{"formula": "Li3TaO4 (lithium tantalum oxide)", "sg": "C2/m, #12", "case": "-2% biaxial strain in the (001) plane", "xc": "r²SCAN", "unit cell dimension a [angstrom]": 9.625, "unit-cell parameter b [angstrom]": 2.980, "unit-cell edge length c [angstrom]": 5.143, "calculated density [g/cm^3]": 6.105, "average distance from each atom to its closest neighbor [angstrom]": 1.987, "minimum first-shell distance around O [angstrom]": 1.941}
{"formula": "Ti3NbMoGe3 (titanium niobium molybdenum germanide)", "sg": "P4mm, #99", "xc": "r²SCAN", "calculated energy band gap [eV]": 0.00}
{"formula": "MgIr4Zn2Ga intermetallic", "sg": "P4/mmm, #123", "xc": "GGA-PBEsol", "enthalpy of formation [eV atom⁻¹]": -0.26}
{"formula": "ordered Mg0.2Hg0.2Zn0.6Se", "sg": "R3m, #160", "xc": "MACE-MPA-0 (machine-learned potential)", "average volume per atom [Å³ per atom]": 25.8}
{"formula": "cubic perovskite CaFeO3", "sg": "Pm-3m", "xc": "HSE", "remark": "without LO-TO splitting", "maximum zone-center phonon frequency (no LO-TO splitting) [1/cm]": 607}
{"formula": "Ag2 Au1 Sb1 Te4", "sg": "I-42m, #121", "xc": "PET-OMAD-S (machine-learned potential)", "Voigt–Reuss–Hill shear modulus [GPa]": 10.16, "Hill-averaged Young's modulus [GPa]": 28.50, "elastic stiffness coefficient c11 [GPa]": 58.96, "elastic stiffness coefficient c12 [GPa]": 44.00, "elastic stiffness coefficient c13 [GPa]": 44.63, "elastic stiffness coefficient c33 [GPa]": 54.55}
{"formula": "Ta2W3Mo2 intermetallic", "sg": "R-3m, #166", "xc": "r²SCAN", "room-temperature resistivity [μΩ cm]": 5.5}
{"formula": "RbK2Cu3P2 (rubidium potassium copper phosphide)", "sg": "R-3m, #166", "xc": "r2SCAN+D4", "enthalpy of formation [eV atom⁻¹]": -0.38}
{"formula": "ZnCd4S2Se3", "sg": "R3m", "case": "-2% biaxial strain in the (0001) plane", "xc": "HSE", "calculated energy band gap [eV]": 1.50}
{"formula": "MgTlBiCl6 (magnesium thallium bismuth chloride)", "sg": "P312, #149", "xc": "r²SCAN", "enthalpy of formation [eV atom⁻¹]": -1.51}
{"formula": "MnGaSn intermetallic", "sg": "I4mm, #107", "case": "+1.5% biaxial strain in the (001) plane", "xc": "HSE", "average volume per atom [Å³ per atom]": 20.5}
{"formula": "Be3HgTe4", "sg": "P-43m", "case": "-1.5% biaxial strain in the (110) plane", "xc": "B3PW91", "calculated energy band gap [eV]": 2.05}